Compound  Space group  Theory  Result
PtBe  Pnma  DFT-r2SCAN  density 14.12 g cm⁻³; formation energy ΔEcp relative to the most competing phases 164 meV/atom; energy of cohesion 5.34 eV/atom; total density of states (TDOS) at EF 0.26 per eV per atom
Sb2N2Se3F12  P1  r²SCAN+D4  density 4.02 g cm⁻³; formation energy ΔEcp relative to the most competing phases 147 meV/atom